Computed values

When a phosphorus dopant on a selenium site in rhombohedral ZnMgSeTe (R3m) (on 1 of 16 sublattice sites) is calculated with DFT-HSE06, the calculated widest gap near the Fermi level is 2.442 eV and the calculated gap between filled and empty levels is 0.000 eV.
When B2PSb (R3m) is calculated with PET-OMat-S+D3(BJ) (machine-learned potential), the volume is 14.6 Å³ per atom.
We ran DFT-PBEsol on Sr2SbBr (R-3m) and found that its elastic constant C13 is 16.95 GPa, its elastic constant C33 is 29.09 GPa, its elastic constant C44 is 16.20 GPa, its Poisson's ratio (Hill average) is 0.259, its longitudinal speed of sound in a polycrystal is 3.156 km/s and its transverse speed of sound in a polycrystal is 1.800 km/s.
When the (11-20) surface of Rb2MgFeH6 (P-3m1) (9.0 Å film) is calculated with DFT-HSE06, the electron affinity is 1.83 eV.
When the (100) surface of SrAuBi2 (P4/nmm) (9.5 Å film) is calculated with DFT-HSE06, the work function is 3.64 eV.
When orthorhombic Cd<sub>4</sub>S<sub>2</sub>SeTe (Amm2) is calculated with Stillinger-Weber (force field), the bulk modulus is 54 GPa.
When trigonal SnNb<sub>6</sub>S<sub>8</sub> (P-3) is calculated with DFT (LDA), the density of states within about 0.4 eV of the Fermi level is 0.361 states/eV per atom.
We ran BEEF-vdW on a niobium dopant on a gold site in A15 AuTa<sub>3</sub> (Pm-3n) (on 1 of 8 sublattice sites) and found that its density of states within about 0.4 eV of the Fermi level is 1.043 states/eV per atom.
When monoclinic Ni<sub>9</sub>Nb<sub>4</sub>Ti<sub>2</sub> (Cm) is calculated with TM (remark: doubtful: it includes the strain energy of another functional's geometry), the energy of mixing from Ti2Ni3 and Nb2Ni3 in the C2/m structure is 1.389 meV/atom.
We ran DFT-r2SCAN on MgCdHg4Zn2Te8 (Cm) and found that its mean electron mass is 0.04 electron masses.
When Si substituting for As in AsSBr (P21/m) (1 in 8) is calculated with rVV10, the net spin moment of the cell is 1 μB and the largest spin moment on one atom is 0.256 μB.
When In substituting for Ge in YMnGeO5 (P-1) (1 in 4) is calculated with DFT-PBEsol, the net spin moment of the cell is 1 μB and the largest spin moment on one atom is 3.154 μB.
When trigonal PtPdRuO<sub>6</sub> (P312) is calculated with rVV10, the volume is 11.9 Å³ per atom.
As measured, undoped SnBaO3 (perovskite, Pm-3m) has a band gap of 3.1 eV. We ran DFT-HSE06 on a chlorine dopant on an oxygen site (site 2 of 2) in tetragonal SnBaO<sub>3</sub> (I4/mcm) (on 1 of 18 sublattice sites) and found that its calculated widest gap near the Fermi level is 1.786 eV and its calculated gap between filled and empty levels is 0.000 eV.
When tetragonal TaSiGe<sub>2</sub> (P-4m2) is calculated with HSE12s (remark: doubtful: it includes the strain energy of another functional's geometry), the energy of mixing from SiGe and TaGe in the F-43m structure is 188.0 meV/atom.
We ran DFT-r2SCAN on the neutral silicon vacancy (site 2 of 3) in monoclinic La<sub>3</sub>Sr<sub>3</sub>Si<sub>4</sub> (C2) (30-atom supercell) and found that its mean outward shift of the defect site's first shell of neighbours is -0.443 Å and its largest shift of a host atom is 0.443 Å.